[r2SCAN] CoSi2 in Fm-3m, fluorite-type structure, in shear on (001) along [110], other stresses relaxed: small-strain shear modulus = 104 GPa